- Nb-Zr-Zn compound NbZr$_4$Zn$_3$ (No. 123): DFT-HSE06 (remark: doubtful: it includes the strain energy of another functional's geometry) formation energy -0.17 eV per atom
- HfV3P2 (I4mm): AM05 formation energy -0.92 eV per atom
- Ru-Ni-Al compound RuNi$_2$Al$_3$ (No. 123): PET-OMat-S (machine-learned potential) formation energy -0.67 eV per atom
- Cu$_3$GeN (No. 221): DFT-PBEsol formation energy 0.37 eV per atom
- Ti-Mo-Ni compound Ti$_3$Mo$_2$Ni (No. 123): DFT-HSE06 formation energy -0.14 eV per atom
- V-Sn compound VSn (No. 139): DFT-HSE06 (remark: doubtful: it includes the strain energy of another functional's geometry) formation energy -0.08 eV per atom
- Sb$_2$Se$_3$ (No. 11): DFT-r2SCAN formation energy -0.24 eV per atom [measured: Sb2Se3 (Pnma): formation enthalpy = -127.7 kJ/mol, or -0.2647 eV/atom (298 K)]
- Cu-Sn compound CuSn (No. 11): r²SCAN+rVV10 formation energy 0.06 eV per atom